crystal; system; method; remark; harmonic wavenumber [cm-1]
(101) surface of α-cristobalite SiO2 with 4.9 Q³ silanols/nm²; gain peak (mostly the symmetric C-H stretch of CH3 bonded to Si) in the infrared difference spectrum (after less before, reacting groups only, field normal to the surface, 20 cm-1 line width) of the step O-H* + SiMe3(NMe2) → O-SiMe3* + HNMe2, simulation cell of 1.6 nm²; r2SCAN+rVV10; "such values missed their lab check in r2SCAN+rVV10; the product may have lower forms"; 3012